{"compound": "O vacancy (V_O) in an MIM stack of amorphous Al2O3 with Mo(110) electrodes", "system": "3.3 Å from the electrode's outer plane at interface 2, in the amorphous Al2O3, at a site bonded to 3 Al, 8.9×10¹³ per cm²", "method": "LAK", "remark": "one site in one model; includes a wider rearrangement of the stack; not checked against measurements", "E^f at EF of the metal electrode, vs. O2 molecules [eV]": 5.93, "energy change on transferring O from this site to an interstitial site within the gate metal (negative if favorable) [eV]": 5.25, "ΔE_seg of O from this site to the nearer interface (negative = favourable) [eV]": 2.10}
{"compound": "gaseous VF5", "system": "from the crystal with space group Pnma, 8 formula units per primitive cell", "method": "rev-vdW-DF2", "total dipole moment [D]": 0.00}
{"compound": "a 6-atom Au cluster on Ru(0001), with a full layer of H in fcc hollows", "system": "lowest form found, unreacted with the surface", "method": "RPBE", "remark": "the same calculation in r2SCAN+rVV10 missed its lab check; a larger cell may hold a lower, longer shape; rests on an intact structure that is metastable against reacting with the surface", "binding energy per atom relative to isolated adatoms (positive = bound) [eV]": 0.50, "binding energy of one atom to the rest of the adsorbed cluster, relative to an isolated adatom (positive if bound) [eV]": 0.42, "E_form per atom (vs. bulk metal) [eV]": 0.68, "mean adsorption energy per atom relative to free atoms (positive = exothermic) [eV]": 1.78, "dissociation energy into adsorbed 4-atom and 2-atom clusters [eV]": 0.10, "dissociation energy into adsorbed 3-atom and 3-atom clusters [eV]": -0.32}
{"compound": "(-111) surface of monoclinic ZrO2, bare at first, after ligand exchange of 3.0 O per nm² at a ratio of 2 Br per O", "system": "removal of one surface atom as ZrBr4(g), 1.33 nm² cell", "method": "RPBE//r2SCAN+rVV10", "remark": "not checked against measurements; an upper bound", "removal energy of the most easily removed site found, with surface species providing any ligands [eV]": 1.48}
{"compound": "As_Ti defect 4.7 Å beneath the Si-terminated (111) surface of C54-TiSi2", "system": "axes a < b < c", "method": "rev-vdW-DF2", "remark": "this method missed its lab check on pure metals; the clean surface is partly reconstructed", "substitutional incorporation energy (As source: gaseous AsH3 minus 3/2 H2, Ti sink: crystalline Ti) [eV]": 3.41}
{"compound": "gas-phase dissociative electron attachment e⁻ + AlCl2(dmp) → AlCl2⁻ + dmp", "system": "dmp: 3-dimethylaminopropyl", "method": "PBE0-D3(BJ)//ωB97X-D3(BJ)", "remark": "not checked against measurements", "0 K thermochemical limit for the reaction [eV]": 2.37}
{"compound": "β-Si3N4", "system": "silicon monovacancy paired with a germanium substitutional on silicon, charge -1, spin 1/2, about C1 symmetry, nucleus: N with 2 Si at 1.63 Å, 3.17 Å from the atom with the most spin", "method": "r2SCAN on HSE06 geometries", "remark": "in a test radical the isotropic part was over 25% off the all-electron value", "¹⁴N isotropic hyperfine coupling constant [MHz]": 10.5, "¹⁴N anisotropic hyperfine constant b (A∥ = a + 2b) [MHz]": 2.41}
{"compound": "CH2CH_ad → CH2C_ad + H_ad on PtSi (011) (Si-terminated, axes b < a < c)", "method": "harmonic transition-state theory on RPBE//rev-vdW-DF2", "log10 of the forward rate constant in s⁻¹ at 200 °C": -6.7, "log10 of the forward rate constant in s⁻¹ at 300 °C": -3.2, "log10 of the forward rate constant in s⁻¹ at 400 °C": -0.7}
{"compound": "gas-phase dissociative ionization e⁻ + ZnEt(NH2) → ZnEt⁺ + NH2 + 2 e⁻", "method": "ωB97M-V//ωB97X-D3(BJ)", "remark": "not checked against measurements", "0 K thermochemical limit for the reaction [eV]": 10.57}
{"compound": "an adatom of Sn on free-standing monolayer 2H-MoTe2", "method": "HSE06 hybrid DFT", "remark": "not checked against measurements", "binding energy of the free neutral atom to the sheet (positive if bound) [eV]": 0.85}
{"compound": "dried amorphous SiO2, with strained, exposed Si and 1.4 free OH per nm²", "system": "reaction O-H* + HfCl4 → O-HfCl3* + HCl, 1.45 nm² cell", "method": "r2SCAN+rVV10", "remark": "one patch of a glass that a learned potential made; the slab has a lower form", "Bader atomic charge of the O atom taking part in the reaction, at the transition state [e]": -1.47, "Bader atomic charge of the H atom taking part in the reaction, at the transition state [e]": 0.48, "Bader atomic charge of the Hf atom taking part in the reaction, at the transition state [e]": 2.48, "Bader atomic charge of the Cl atom taking part in the reaction, at the transition state [e]": -0.53}
{"compound": "gaseous WCl3(OH)", "system": "name: trichloro(hydroxo)tungsten", "method": "ωB97M-V//ωB97X-D3(BJ)", "remark": "the singlet is spin-contaminated, so the true gap is probably about twice this", "Eel(S = 0) − Eel(S = 1) [eV]": 0.31}